Calculated properties

* CaRuO4 (I41/amd), Mg substituting for Ca, 1 in 6: HSE06 hybrid DFT substitution energy E_sub 2.39 eV
* (10-11) MgZn2N2 surface (P-3m1), thickness t = 7.7 Å: PET-OMat-S (machine-learned potential) γ_surf 0.92 J/m^2